Calculated properties

| Compound | Space group | Case | measured | Theory | Remark | Result |
|---|---|---|---|---|---|---|
| Zr3Pd4Sb4 | I-42m | neutral Sb vacancy (site 1 of 2), 33-atom cell | - | hybrid DFT (HSE06) | - | computed widest band gap in the vicinity of the Fermi level 0.315 eV; computed E_gap (HOMO-LUMO) 0.000 eV; net spin magnetic moment per cell 1 μB; largest atomic spin magnetic moment 0.192 μB |
| WLiNa3O5 | P-1, #2 | - | - | hybrid DFT (HSE06) | - | computed Eg (direct) 5.141 eV |
| scheelite-type zirconium silicate | - | Ti_Zr, sublattice concentration 1/4 | - | DFT (r2SCAN) | - | lattice parameter a 4.695 Å; c-axis lattice parameter 10.47 Å; average distance from the dopant site to its 8 nearest neighbors 2.138 Å; volumetric strain based on volume per atom -2.455 % |
| Co7Nb2 | - | film, in (001) orientation,, approximately 12 Å thick | - | DFT (PBEsol) | - | magnetic moment 0.77 μB per atom |
| Sc2ZrNiCu2Al3 | Amm2 | neutral C interstitial, 36-atom cell | - | r²SCAN+rVV10+SOC | - | density of electronic states g(E) within roughly 0.4 eV on either side of the Fermi level 0.562 states/eV per atom |
| Cu2Ni2Co3 | R3m, #160 | - | - | PET-OMat-S (machine-learned potential) | - | single-crystal elastic constant C44 64.20 GPa; Hill-averaged Poisson ratio 0.305 |
| Ir4ZrHf3Ca2 | C222, #21 | - | - | DFT (LDA) | - | enthalpy of formation -0.73 eV per atom |
| Ir5MnMg2B2 | P4/mbm, #127 | Ru_Ir (4-fold site), sublattice concentration 1/20 | - | hybrid DFT (HSE06) | not the ground state | density of electronic states g(E) within roughly 0.4 eV on either side of the Fermi level 0.252 states/eV per atom; spin polarization near the Fermi level 5.74 %; net spin magnetic moment per cell 16.07 μB; largest atomic spin magnetic moment 4.036 μB |
| Rh6B2Sn3Bi2 | P-62m, #189 | Ag_Rh, sublattice concentration 1/12 | - | TM | doubtful: it includes the strain energy of another functional's geometry | substitution energy E_sub 1.78 eV |
| LaY4Au5 | P4/mmm | (110) surface, 7.5 Å film | - | HISS | doubtful: it includes the strain energy of another functional's geometry | specific surface energy 1.03 J/m² |
| K2MnCl4Br2 | I4/mmm | Re substituting for Mn, 1 in 4 | - | DD-RSH-CAM | - | computed E_gap (HOMO-LUMO) 1.694 eV; net spin magnetic moment per cell 12 μB; largest atomic spin magnetic moment 3.800 μB |
| TiCeGe | P4/nmm, #129 | - | - | DFT (r2SCAN) | doubtful | V/N 22.7 Å3/atom |
| high-pressure clinoenstatite (magnesium metasilicate) | - | C_Si, 8.33% C doping | undoped MgSiO3 (enstatite, Pbca): band gap = 8.8 eV (300 K, normal-incidence specular reflectance) | AM05 | - | computed widest band gap in the vicinity of the Fermi level 4.862 eV; computed E_gap (HOMO-LUMO) 4.862 eV |
| tetragonal lead titanate | P4mm, #99 | Er_Ti, sublattice concentration 1/8 | - | PBEsol+SOC | doubtful | net spin magnetic moment per cell 3.632 μB; largest atomic spin magnetic moment 2.881 μB; highest atom-resolved orbital moment mL in absolute value 3.796 μB |
| ZnMo2 | P-3m1, #164 | (10-10) surface plane, 19.1 Å thick | - | MS1 | - | vacuum work function 3.89 eV |
| Ca2Pb | Pnma | neutral Ca vacancy (13-fold site), 24-atom cell, Pb-rich | - | PET-OMat-S (machine-learned potential) | - | ΔEf 1.01 eV |